Simulation summary

Task: estimate the r2SCAN+rVV10 result for C16H10O2S (space group P-1, #2).
Answer: electron mass (at 9° from the normal to the ac plane) 20 m_e and electron mass (at 10° from a) 50 m_e